Simulation summary

crystal & symmetry & case & method & remark & formation enthalpy [eV] \\
\hline
InGaAl2O6 & Cm & neutral In-on-Al antisite (site 1 of 2), 30-atom cell, from the pure elements & DFT-PBEsol & - & 4.37 \\
Mg2PtSi & P63/mmc & neutral platinum-on-silicon antisite, relative to the pure elements, supercell of 32 atoms & SCAN & doubtful: it includes the strain energy of another functional's geometry & -0.34 \\
Ti3Pt2Pd3Si8 & Pm & neutral missing silicon atom (next to 3 Pd, 2 Pt, 5 Si and 3 Ti), relative to the pure elements, supercell of 32 atoms & DFT-PBEsol & - & 0.95 \\
ordered Ge0.875Si0.125 & P3m1 & neutral missing germanium atom (site 1 of 7), 32-site supercell, μ_Si at the Si-rich limit & TPSS & doubtful: it includes the strain energy of another functional's geometry & 2.29 \\